First-principles data

- methylated silica glass (SiCOH) with equal numbers of methyl groups and Si atoms (simulation cell Si22C22O33H66), one HCl molecule: PBE0-D3(BJ) on r2SCAN+rVV10 geometries (remark: not checked against measurements; the glass is a bond-switching model) insertion energy at the most favorable site (from the gas phase, negative when bound, median across 5 cells) -0.43 eV
- amorphous 5:1:3 indium-gallium-zinc oxide, 24 Zn atoms, defect-free, melt-quenched sample 1: r2SCAN (remark: not checked against measurements; a learned potential made the glass) average initial-state Zn 1s binding energy shift of the 17 atoms coordinated by 4 O, relative to the average over all Zn atoms 0.00 eV, average initial-state Zn 1s binding energy shift of the 5 atoms coordinated by 5 O, relative to the average over all Zn atoms -0.11 eV
- amorphous Al2O3 with 7.2×10¹⁴ OH/cm², reaction C3H7Cl2Si* + H2 → C3H8Cl2Si + H* at a full inhibitor layer of trichloro(propyl)silane (bound by Si(nPr)Cl3 + H* → SiC3H7Cl2* + HCl; 2.7 per nm²), 1.11 nm² of surface per supercell: optB88-vdW//r2SCAN+rVV10 (remark: r2SCAN+rVV10 missed its lab check on layers' densities and losses; one patch of a glass that a learned potential made; other bonds change too; the slab has a lower form) reaction energy before product desorption, relative to the separated reactants 1.24 eV, reaction energy between isolated reactants and isolated products 2.36 eV, energy cost of desorbing the volatile by-product 1.12 eV
- an isolated pair of neutral Si and Ca atoms, lowest electronic state found, relative to the separate atoms: scalar-relativistic r2SCAN (remark: not checked against measurements) pair potential V(r) at r = 0.15 Å 9936.7 eV, pair potential V(r) at r = 0.2 Å 5700.7 eV, pair potential V(r) at r = 0.25 Å 3597.3 eV, pair potential V(r) at r = 0.3 Å 2463.3 eV, pair potential V(r) at r = 0.35 Å 1754.5 eV, pair potential V(r) at r = 0.4 Å 1239.0 eV
- amorphous 2:2:1 indium-gallium-zinc oxide, Ga atom (bonded to 5 O; to 4 O without the defect; 2.50 Å from the defect) at interstitial H (charge -1; as a hydroxyl; nearest metals Zn at 2.5 Å, Ga at 2.5 Å, In at 2.8 Å, Zn at 2.8 Å and In at 3.0 Å): r2SCAN (remark: such values missed their lab check; a learned potential made the glass; metals trap two of the electrons, and in HSE06 such forms are almost never as stable as charge +1; the sign means little, as η is near 1) ⁷¹Ga quadrupole coupling C_Q (eQV_zz/h) 10.9 MHz, asymmetry parameter η of the electric field gradient tensor 0.94
- an O vacancy near the interface of amorphous Al2O3 on amorphous InGa3Zn2O8, 4.2 Å into the amorphous Al2O3 from interface 1, at a site bonded to 4 Al: HSE06 (remark: one site in one model; one charge is only metastable; a lower structure may be missing; this method missed its lab check; includes rebonding) vertical defect level above the valence band edge of amorphous InGa3Zn2O8, charge state +1 to +2 1.28 eV, Franck-Condon shift in the final state of the +1 → +2 charge transition 3.12 eV, ΔQ (+2/+1) 12.0 amu^½ Å
- AlMe adsorbed on bare Cu(111), coverage 1.14 per nm², intact: r2SCAN+rVV10 total Bader charge summed over the adsorbate atoms, net of nuclear charge 1.10 e, work function change upon adsorption -0.46 eV
- Si(001)-2x1:H, reaction BCl3(g) + H* → BCl2* + HCl(g) (exchange with a surface group; the two bonds swap partners) at a surface Si atom, slab model with a 2.36 nm² lateral cell: ωB97M-V//r2SCAN+rVV10 with a CCSD(T) cluster correction (remark: not checked against measurements) energy barrier measured from the adsorbed state 1.72 eV, ETS − E(separated reactants) 1.40 eV, energy barrier of the reverse surface reaction, from adsorbed products 1.09 eV, effective energy barrier including the desorption step (largest climb from any state to any later state) 1.72 eV